## TaNi$_2$B$_4$ [Immm]
SCAN+rVV10 results
electronic DOS in a window of about ±0.2 eV centered on the Fermi energy: 0.365 states/eV per atom

## VTi2SiC4 [P3m1], on the lattice of WTi2SiC4
LDA results
electronic DOS in a window of about ±0.2 eV centered on the Fermi energy: 0.471 states/eV per atom

## HfTiC$_2$ [Pmmn]
WC results
electronic DOS in a window of about ±0.2 eV centered on the Fermi energy: 0.150 states/eV per atom

## Y$_2$IrCuC [P4/mmm]
r²SCAN+SOC results
electronic DOS in a window of about ±0.2 eV centered on the Fermi energy: 0.288 states/eV per atom

## Ta$_5$NbC$_4$ [P4/m]
PBEsol results
electronic DOS in a window of about ±0.2 eV centered on the Fermi energy: 0.414 states/eV per atom

## Y$_2$CuGa [Fm$\bar{3}$m]
WC results
electronic DOS in a window of about ±0.2 eV centered on the Fermi energy: 0.791 states/eV per atom
average electron speed at the Fermi level: 2.396 10⁵ m/s

## Sc$_4$ZrRh [P4/mmm]
HISS results
electronic DOS in a window of about ±0.2 eV centered on the Fermi energy: 0.771 states/eV per atom

## Nb3N [P-6m2], on the lattice of Re3N
optB88-vdW results
electronic DOS in a window of about ±0.2 eV centered on the Fermi energy: 0.814 states/eV per atom
average electron speed at the Fermi level: 3.820 10⁵ m/s

## SrTiSb [I4/mmm]
OFR2 results
electronic DOS in a window of about ±0.2 eV centered on the Fermi energy: 1.019 states/eV per atom

## Y$_2$Al$_2$Se [R$\bar{3}$m], lattice fixed to that of Y$_2$Ga$_2$Se
HSE12 results
electronic DOS in a window of about ±0.2 eV centered on the Fermi energy: 0.237 states/eV per atom

## LaAg$_2$Al$_2$ [I4/mmm], at 1.5 GPa
HSEsol results
electronic DOS in a window of about ±0.2 eV centered on the Fermi energy: 0.442 states/eV per atom

## RhIn$_2$ [P4/mmm], lattice fixed to that of CoIn$_2$
MS1 results
electronic DOS in a window of about ±0.2 eV centered on the Fermi energy: 0.403 states/eV per atom
average electron speed at the Fermi level: 8.598 10⁵ m/s